r²SCAN predicts that the cesium iridium hydride Cs₃IrH₆ in Fm3̄m, cubic has an electron density of states mass of 1.2 m_e, an effective density of conduction states at 300 K of 3.1e+19 per cm³, a distance to the next conduction band of 0.00 eV, a hole mass of 25 m_e, a hole density of states mass of 30 m_e and an effective density of valence states at 300 K of 4.1e+21 per cm³. r²SCAN gives SrCoZr2N4 in Cmcm an electron density of states mass of 2.5 m_e, an effective density of conduction states at 300 K of 1e+20 per cm³, a distance to the next conduction band of its spin of 0.00 eV, a hole mass of 2.8 m_e, a hole density of states mass of 6.3 m_e and an effective density of valence states at 300 K of 3.9e+20 per cm³. r2SCAN+U gives the bismuth cobalt iron oxide Bi₄CoFe₃O₁₂ in P1, triclinic an electron density of states mass of 6.1 m_e, an effective density of conduction states at 300 K of 3.7e+20 per cm³, a distance to the next conduction band of its spin of 0.04 eV, a distance to the conduction bottom of the other spin of 0.93 eV, a hole mass of 2.9 m_e and a hole density of states mass of 4.5 m_e. r²SCAN predicts that La(OH)2Cl in Pnma has an electron density of states mass of 2.8 m_e, an effective density of conduction states at 300 K of 1.2e+20 per cm³, a distance to the next conduction band of 0.00 eV, a hole mass of 2.0 m_e, a hole density of states mass of 2.6 m_e and an effective density of valence states at 300 K of 1e+20 per cm³. r2SCAN+rVV10 gives the rubidium scandium chloride Rb₃Sc₂Cl₉ in R3̄c, rhombohedral an electron density of states mass of 14 m_e, an effective density of conduction states at 300 K of 1.4e+21 per cm³, a distance to the next conduction band of 0.00 eV, a hole mass of 2.0 m_e, a hole density of states mass of 1.8 m_e and an effective density of valence states at 300 K of 6.1e+19 per cm³. r2SCAN+rVV10 predicts that BaGeSe₂ in C2/c, monoclinic has an electron density of states mass of 1.1 m_e, an effective density of conduction states at 300 K of 3e+19 per cm³, a distance to the next conduction band of 0.00 eV, a hole mass of 1.7 m_e, a hole density of states mass of 2.4 m_e and an effective density of valence states at 300 K of 9e+19 per cm³. r²SCAN predicts that K6BrF5 in C2/m has an electron density of states mass of 0.52 m_e, an effective density of conduction states at 300 K of 9.4e+18 per cm³, a distance to the next conduction band of 2.46 eV, a hole mass of 12 m_e, a hole density of states mass of 9.9 m_e and an effective density of valence states at 300 K of 7.8e+20 per cm³. r2SCAN+rVV10 predicts that C15H11FO in Cc has an electron density of states mass of 4.3 m_e, an effective density of conduction states at 300 K of 2.2e+20 per cm³, a distance to the next conduction band of 0.02 eV, a hole mass of 12 m_e, a hole density of states mass of 11 m_e and an effective density of valence states at 300 K of 9.2e+20 per cm³.